First-principles data

Formula & Symmetry & Theory & N(EF) including spin-orbit coupling [per eV per atom] \\
\hline
Au4AgCa3 & P4/mmm & r2SCAN meta-GGA & 0.43 \\